We ran DFT (r2SCAN) on a neutral Ti-on-Mo antisite in TiMo (space group Cmmm) (32-atom cell) and found that its D(E) averaged from about 0.4 eV below to about 0.4 eV above E_F is 1.103 states/eV per atom.